DFT results

HSE run on NaMn3AlO8 in P21 (remark: the magnetic order is undecided) finished: magnetic moment = 0.00 μB/atom
r²SCAN run on Ga2La5O2 in No. 46 (remark: the magnetic order is undecided) finished: magnetic moment = 0.06 μB/atom